Simulation summary

Within r²SCAN, In$_{7}$Pt$_{2}$U (space group I4/mmm) is found to have a maximum local moment m$_{max}$ of 2.60 Bohr magnetons, a magnetisation μ$_{0M}$ of 0.00 T, an unsigned degree of spin polarisation at E$_{F}$ of 0.0 % and an energetic preference for ferromagnetism over the lowest-lying alternative ordering of -32 meV per magnetic atom.
Within r²SCAN, Pt$_{2}$MgSc (space group P4/mmm) is found to have a density of 11.48 g/cm³, a decomposition energy (negative if stable) of -17 meV/atom, a cohesive energy (E$_{coh}$) of 5.41 eV/atom and a DOS at the Fermi level of 0.32 per eV per atom.
Within GGA-PBE, Cr$_{2}$LaSrAs$_{4}$ (space group P2$_{1}$/m) is found to have a maximum local moment m$_{max}$ of 2.71 Bohr magnetons, a magnetisation μ$_{0M}$ of 0.00 T, an unsigned degree of spin polarisation at E$_{F}$ of 0.0 % and an energetic preference for ferromagnetism over the lowest-lying alternative ordering of -260 meV per magnetic atom.
InGd$_{2}$Ge$_{2}$ (space group P4/mbm) was studied in r²SCAN, where its shear modulus G equals 38 GPa and its elastic modulus equals 95 GPa.
Within r²SCAN, GdAu2 (space group P6/mmm) is found to have a volume per atom of 22 Å3/atom.
Li6CuN3 (space group P2/c) was studied in r²SCAN, where its density equals 1.97 g/cm³ and its cohesive energy (E$_{coh}$) equals 2.93 eV/atom.
CdAcCsTe$_{3}$ (space group Cmcm) was studied in GGA-PBE, where its heat of formation equals -1.2 eV/atom.
Within r²SCAN+U, Ba3AgCoFeO8 (space group Cm) (remark: the magnetic order is undecided) is found to have a total magnetic moment per atom of 0.6 μB/atom.